DFT results

At the r2SCAN+rVV10 level, the Se_{Te} defect (site 3 of 3) in GeBi4STe6 (space group P-3m1, no. 164) (1 of 18 replaced) shows an a of 4.291 Å, a c-axis lattice parameter of 24.05 Å, a mean dopant–neighbour distance over the 6 closest atoms of 3.021 Å and a relative change in volume per atom of -0.694 %.

According to r2SCAN, Sn substituting for P (next to 4 Al) in In2Al3P3As2 (space group Cm) (16.7% Sn) has an a of 13.68 Å, a unit-cell parameter b of 4.051 Å, a c-axis lattice parameter of 10.07 Å, a mean dopant–neighbour distance over the 4 closest atoms of 2.644 Å and a relative change in volume per atom of 4.113 %.

According to r2SCAN, the Si_{Al} defect (site 3 of 3) in Ca2Pd3Al4Ge (space group P-4m2, no. 115) (12.5% Si substitution) has an a of 4.199 Å, a c-axis lattice parameter of 10.69 Å, a mean dopant–neighbour distance over the 5 closest atoms of 2.480 Å and a relative change in volume per atom of -1.014 %.

According to PBEsol, ZnHgGeTe4 (space group C2, no. 5) has an a of 8.400 Å, a unit-cell parameter b of 12.07 Å, a c-axis lattice parameter of 5.932 Å, a density ρ of 6.624 g cm⁻³, a mean nearest-neighbour distance of 2.653 Å and an average distance from Hg to its 4 nearest neighbors of 2.802 Å.

According to r2SCAN, the Cd_{Ga} defect (site 6 of 6) in Ga3PAsSb (space group Pm, no. 6) (1 of 12 replaced) has an a of 5.819 Å, a unit-cell parameter b of 4.027 Å, a c-axis lattice parameter of 12.32 Å, a mean dopant–neighbour distance over the 4 closest atoms of 2.604 Å and a relative change in volume per atom of 1.417 %.

At the r2SCAN level, the Rh_{In} defect in 3R-CuInO2 (1 of 7 replaced) shows an a of 3.278 Å, a c-axis lattice parameter of 17.25 Å, a mean dopant–neighbour distance over the 6 closest atoms of 2.068 Å and a relative change in volume per atom of -2.154 %.

According to r2SCAN, Li substituting for Ag in hcp Ag (space group P63/mmc) (4.17% Li) has an a of 2.896 Å, a c-axis lattice parameter of 4.734 Å, a mean dopant–neighbour distance over the 12 closest atoms of 2.880 Å and a relative change in volume per atom of -0.833 %.

According to r2SCAN, La2Ni2O5 (space group C2/c, no. 15) has an a of 7.824 Å, a unit-cell parameter b of 7.762 Å and a c-axis lattice parameter of 7.490 Å.

At the r2SCAN level, Pb substituting for In in MgInVO4 (space group Imma) (1 in 4) shows an a of 6.053 Å, a unit-cell parameter b of 6.293 Å, a c-axis lattice parameter of 8.884 Å, a mean dopant–neighbour distance over the 6 closest atoms of 2.398 Å and a relative change in volume per atom of 2.463 %.

According to r2SCAN, CaCo2In9 (space group P6/mmm, no. 191) has an a of 8.699 Å and a c-axis lattice parameter of 4.170 Å.

At the r2SCAN level, In4Al3As6Sb (space group Cm) shows an a of 7.340 Å, a unit-cell parameter b of 4.238 Å and a c-axis lattice parameter of 24.35 Å.

According to r2SCAN, the N_{S} defect in Li2PbSnS2Se2 (space group C2, no. 5) (1 of 8 replaced) has an a of 10.74 Å, a unit-cell parameter b of 6.719 Å, a c-axis lattice parameter of 6.690 Å, a mean dopant–neighbour distance over the 3 closest atoms of 2.046 Å and a relative change in volume per atom of -1.264 %.

According to PBEsol, FrAu2As (space group P21/m, no. 11) has an a of 4.730 Å, a unit-cell parameter b of 7.579 Å and a c-axis lattice parameter of 7.747 Å.

According to r2SCAN, LaTi2FeO6 (space group R3, no. 146) has an a of 5.389 Å and a c-axis lattice parameter of 13.64 Å.

According to HSE06, SrYCuSe3 (space group P21/m, no. 11) has an a of 8.537 Å, a unit-cell parameter b of 4.082 Å, a c-axis lattice parameter of 9.032 Å, a density ρ of 5.183 g cm⁻³, a mean nearest-neighbour distance of 2.722 Å and an angle between the a and c axes of the conventional cell of 103.8 deg.

According to r2SCAN, the Rh_{Ir} defect in BaIrSnGe (space group P4/nmm, no. 129) (1 of 8 replaced) has an a of 4.224 Å, a c-axis lattice parameter of 12.14 Å, a mean dopant–neighbour distance over the 4 closest atoms of 2.461 Å and a relative change in volume per atom of 0.067 %.